At the ωB97X-D3(BJ) level, the gas-phase oxidative addition Ir(EtCp)(CO) + SiH2Cl2 → Ir(SiH2Cl)(EtCp)Cl(CO) shows a Hirshfeld charge on Ir in the product of 0.12 e.